An O atom (bonded to 1 In, 1 Ga and 2 Zn; 2.81 Å from the defect) at interstitial H (charge -1; as H on metal; nearest metals Zn at 1.6 Å, Zn at 1.7 Å, Zn at 2.5 Å, Zn at 2.9 Å and Zn at 3.1 Å) in InGaZnO4 in a low-density amorphous state at 5.53 g/cm³ was studied in HSE06 on r²SCAN geometries (remark: such values missed their lab check; a learned potential made the glass; usually not the lowest form at this charge; includes a lasting rearrangement of the glass), where its quadrupole coupling C_Q of ¹⁷O equals 3.87 MHz.